{"compound": "CaO:Ba (rock salt, 4 Ba_Ca in 16 f.u.)", "system": "one quasi-random cell, stress-free, space group P1, pseudocubic axes a ≤ b ≤ c", "method": "GGA-PBEsol", "remark": "the same calculation in r2SCAN+rVV10 missed its lab check", "soft-mode frequency along a [cm-1]": 141, "soft-mode frequency along b [cm-1]": 156, "soft-mode frequency along c [cm-1]": 141, "soft-mode share of the ionic permittivity along a": 0.12, "soft-mode share of the ionic permittivity along b": 0.08, "soft-mode share of the ionic permittivity along c": 0.11}
{"compound": "perovskite SrZrO3 with 4 Zr replaced by Hf in a supercell of 8 formula units", "system": "one quasi-random cell, stress-free, space group P-1, pseudocubic axes a ≤ b ≤ c", "method": "LDA", "remark": "the same calculation in r2SCAN+rVV10 missed its lab check", "soft-mode frequency along a [cm-1]": 202, "soft-mode frequency along b [cm-1]": 149, "soft-mode frequency along c [cm-1]": 205, "soft-mode share of the ionic permittivity along a": 0.23, "soft-mode share of the ionic permittivity along b": 0.12, "soft-mode share of the ionic permittivity along c": 0.12}
{"compound": "rock-salt MgO with 1 B for Mg and 1 N for O in 16 formula units", "system": "lowest arrangement found, stress-free, space group Cm, pseudocubic axes a ≤ b ≤ c", "method": "r2SCAN+rVV10", "remark": "this method missed its lab check", "soft-mode frequency along a [cm-1]": 417, "soft-mode frequency along b [cm-1]": 445, "soft-mode frequency along c [cm-1]": 445, "soft-mode share of the ionic permittivity along a": 0.15, "soft-mode share of the ionic permittivity along b": 0.10, "soft-mode share of the ionic permittivity along c": 0.10}
{"compound": "perovskite BaTiO3 with 1 Ba replaced by Pb in a supercell of 8 formula units", "system": "stress-free, space group R3m, pseudocubic axes a ≤ b ≤ c", "method": "LDA", "remark": "the same calculation in r2SCAN+rVV10 missed its lab check; the cell is polar, so this may be a frozen ferroelectric's response", "soft-mode frequency along a [cm-1]": 48, "soft-mode frequency along b [cm-1]": 48, "soft-mode frequency along c [cm-1]": 48, "soft-mode share of the ionic permittivity along a": 0.26, "soft-mode share of the ionic permittivity along b": 0.26, "soft-mode share of the ionic permittivity along c": 0.26}
{"compound": "rutile TiO2 with 1 Ti replaced by Ce in a supercell of 16 formula units", "system": "stress-free, space group Cm, the ideal rutile cell's axes a ≤ b", "method": "r2SCAN+rVV10", "remark": "this method missed its lab check; the rutile cell can't hold a distortion that may lower it; functionals disagree on how polar it is; the cell is polar, so this may be a frozen ferroelectric's response; undoped rutile TiO2 comes out much too soft", "soft-mode frequency along a [cm-1]": 59, "soft-mode frequency along b [cm-1]": 65, "soft-mode frequency along c [cm-1]": 28, "soft-mode share of the ionic permittivity along a": 0.25, "soft-mode share of the ionic permittivity along b": 0.50, "soft-mode share of the ionic permittivity along c": 0.74}
{"compound": "superlattice of alternating (001) layers of rock-salt MgO and ZnO", "system": "2 and 1 cation planes in turn, stress-free, space group I4/mmm, pseudocubic axes a ≤ b", "method": "GGA-PBEsol", "remark": "the same calculation in r2SCAN+rVV10 missed its lab check", "soft-mode frequency along a [cm-1]": 161, "soft-mode frequency along b [cm-1]": 161, "soft-mode frequency along c [cm-1]": 247, "soft-mode share of the ionic permittivity along a": 0.11, "soft-mode share of the ionic permittivity along b": 0.11, "soft-mode share of the ionic permittivity along c": 0.38}
{"compound": "CaO:Ba (rock salt, 2 Ba_Ca in 16 f.u.)", "system": "one quasi-random cell, stress-free, space group Fmmm, pseudocubic axes a ≤ b ≤ c", "method": "r2SCAN+rVV10", "remark": "this method missed its lab check", "soft-mode frequency along a [cm-1]": 95, "soft-mode frequency along b [cm-1]": 95, "soft-mode frequency along c [cm-1]": 117, "soft-mode share of the ionic permittivity along a": 0.13, "soft-mode share of the ionic permittivity along b": 0.13, "soft-mode share of the ionic permittivity along c": 0.23}
{"compound": "a (111) superlattice of perovskite CaTiO3 and CaHfO3", "system": "1 and 1 cation planes in turn, stress-free, space group P21/c, pseudocubic axes a ≤ b ≤ c", "method": "GGA-PBEsol", "remark": "the same calculation in r2SCAN+rVV10 missed its lab check", "soft-mode frequency along a [cm-1]": 136, "soft-mode frequency along b [cm-1]": 178, "soft-mode frequency along c [cm-1]": 178, "soft-mode share of the ionic permittivity along a": 0.13, "soft-mode share of the ionic permittivity along b": 0.20, "soft-mode share of the ionic permittivity along c": 0.20}
{"compound": "(Nd, Al) co-substituted perovskite SrTiO3 (2 Nd on Sr sites and 2 Al on Ti sites per 8 formula units)", "system": "one quasi-random cell, stress-free, space group Cm, pseudocubic axes a ≤ b ≤ c", "method": "r2SCAN+rVV10", "remark": "this method missed its lab check; functionals disagree on whether it's polar; the cell is polar, so this may be a frozen ferroelectric's response; omits the quantum motion that keeps real SrTiO3 non-polar", "soft-mode frequency along a [cm-1]": 57, "soft-mode frequency along b [cm-1]": 67, "soft-mode frequency along c [cm-1]": 67, "soft-mode share of the ionic permittivity along a": 0.87, "soft-mode share of the ionic permittivity along b": 0.11, "soft-mode share of the ionic permittivity along c": 0.11}
{"compound": "(111) superlattice composed of the perovskites BaTiO3 and BaSnO3", "system": "2 and 2 cation planes in turn, stress-free, space group R-3m, pseudocubic axes a ≤ b ≤ c", "method": "LDA", "remark": "the same calculation in r2SCAN+rVV10 missed its lab check", "soft-mode frequency along a [cm-1]": 89, "soft-mode frequency along b [cm-1]": 89, "soft-mode frequency along c [cm-1]": 89, "soft-mode share of the ionic permittivity along a": 0.30, "soft-mode share of the ionic permittivity along b": 0.30, "soft-mode share of the ionic permittivity along c": 0.30}
{"compound": "perovskite BaZrO3 with 2 Zr replaced by Sn in a supercell of 8 formula units", "system": "one quasi-random cell, stress-free, space group Cmcm, pseudocubic axes a ≤ b ≤ c", "method": "GGA-PBEsol", "remark": "the same calculation in r2SCAN+rVV10 missed its lab check; its symmetry isn't settled", "soft-mode frequency along a [cm-1]": 108, "soft-mode frequency along b [cm-1]": 108, "soft-mode frequency along c [cm-1]": 108, "soft-mode share of the ionic permittivity along a": 0.27, "soft-mode share of the ionic permittivity along b": 0.27, "soft-mode share of the ionic permittivity along c": 0.47}
{"compound": "antimony- and lithium-doped TiO2 anatase (3 Sb and 1 Li in place of titanium in 16 formula units)", "system": "lowest arrangement found, stress-free, space group C2, the ideal anatase cell's axes a ≤ b", "method": "r2SCAN+rVV10", "remark": "this method missed its lab check", "soft-mode frequency along a [cm-1]": 272, "soft-mode frequency along b [cm-1]": 272, "soft-mode frequency along c [cm-1]": 333, "soft-mode share of the ionic permittivity along a": 0.14, "soft-mode share of the ionic permittivity along b": 0.14, "soft-mode share of the ionic permittivity along c": 0.19}
{"compound": "perovskite-phase BaTiO3 with 2 nitrogen substituted for oxygen and 1 oxygen vacancy for every 8 formula units", "system": "lowest arrangement found, stress-free, space group P1, pseudocubic axes a ≤ b ≤ c", "method": "r2SCAN+rVV10", "remark": "this method missed its lab check; the cell is polar, so this may be a frozen ferroelectric's response", "soft-mode frequency along a [cm-1]": 84, "soft-mode frequency along b [cm-1]": 177, "soft-mode frequency along c [cm-1]": 163, "soft-mode share of the ionic permittivity along a": 0.31, "soft-mode share of the ionic permittivity along b": 0.22, "soft-mode share of the ionic permittivity along c": 0.14}
{"compound": "perovskite BaZrO3 with 2 Er substituting for Zr and 1 O vacancy per 8 formula units", "system": "lowest arrangement found, stress-free, space group Pmm2, pseudocubic axes a ≤ b ≤ c", "method": "GGA-PBEsol", "remark": "the same calculation in r2SCAN+rVV10 missed its lab check; the cell is polar, so this may be a frozen ferroelectric's response", "soft-mode frequency along a [cm-1]": 73, "soft-mode frequency along b [cm-1]": 78, "soft-mode frequency along c [cm-1]": 129, "soft-mode share of the ionic permittivity along a": 0.13, "soft-mode share of the ionic permittivity along b": 0.12, "soft-mode share of the ionic permittivity along c": 0.15}
{"compound": "rutile TiO2 with 1 Er_Ti and 1 H_i per 16-f.u. cell", "system": "lowest arrangement found, stress-free, space group P1, the ideal rutile cell's axes a ≤ b", "method": "LDA", "remark": "the same calculation in r2SCAN+rVV10 missed its lab check; the rutile cell can't hold a distortion that may lower it; the cell is polar, so this may be a frozen ferroelectric's response; undoped rutile TiO2 comes out much too soft", "soft-mode frequency along a [cm-1]": 153, "soft-mode frequency along b [cm-1]": 61, "soft-mode frequency along c [cm-1]": 66, "soft-mode share of the ionic permittivity along a": 0.35, "soft-mode share of the ionic permittivity along b": 0.18, "soft-mode share of the ionic permittivity along c": 0.16}
{"compound": "perovskite SrZrO3 with 2 Ga substituting for Zr and 1 O vacancy per 8 formula units", "system": "lowest arrangement found, stress-free, space group Amm2, pseudocubic axes a ≤ b ≤ c", "method": "r2SCAN+rVV10", "remark": "this method missed its lab check; the cell is polar, so this may be a frozen ferroelectric's response", "soft-mode frequency along a [cm-1]": 73, "soft-mode frequency along b [cm-1]": 73, "soft-mode frequency along c [cm-1]": 121, "soft-mode share of the ionic permittivity along a": 0.14, "soft-mode share of the ionic permittivity along b": 0.14, "soft-mode share of the ionic permittivity along c": 0.16}